Q: What does r2SCAN+rVV10 give for a parallel bilayer of CdI2-type ZnCl2 on GaS with its upper layer shifted 5/12 of the cell's long diagonal from AbbA AbC stacking (sites lettered from the bottom, anions in capitals, strained to a common lattice, AbbA BcA is at 1/3) (remark: not checked against measurements)?
A: The energy relative to AbbA BcA stacking is 6.23 meV per unit cell, the interlayer spacing between the facing atomic planes is 3.219 Å and the electrostatic potential step (vacuum above minus below) is 70.1 mV.